First-principles data

ωB97M-V//ωB97X-D3(BJ) predicts that the gas-phase dissociation Mg(OH)(OEt)⁺ → Mg(OH) + OEt⁺ (rearranged) (remark: not checked against measurements) has an energy change on dissociation at 0 K of 1.32 eV.